non-polar orthorhombic (Pbcn) HfO2 with Al on 6.25% of the cation sites, compensating vacancies on 1.56% of the O sites and uncompensated vacancies on 1.56% of the O sites, stress-free, one quasi-random Hf30Al2O62 cell | HSE06 on r2SCAN+rVV10 geometries (remark: not checked against measurements) | energy difference from the polar Pca2_1 phase, E − E(Pca2_1): 15.2 meV per formula unit
tetragonal (P42/nmc) ZrO2 doped with 18.8 at.% Sn (cation basis), stress-free, Zr26Sn6O64 SQS supercell, one configuration | HSE06 on r2SCAN+rVV10 geometries (remark: the same calculation in r2SCAN+rVV10 missed its lab check) | energy difference from the polar Pca2_1 phase, E − E(Pca2_1): 20.7 meV per formula unit
yttrium and scandium co-doped monoclinic HfO2 (P21/c) on 6.25% and 6.25% of cation sites respectively, with 3.12% of O sites vacant for charge compensation, stress-free, Hf28Y2Sc2O62 SQS supercell, one configuration | LDA (remark: not checked against measurements) | energy difference from the polar Pca2_1 phase, E − E(Pca2_1): -37.5 meV per formula unit
Mg-doped orthorhombic Pbcn HfO2 with 6.25% of cation sites doped and charge-compensating O vacancies on 3.12% of O sites, stress-free, Hf30Mg2O62 SQS supercell, one configuration | r2SCAN (remark: not checked against measurements) | energy difference from the polar Pca2_1 phase, E − E(Pca2_1): 55.5 meV per formula unit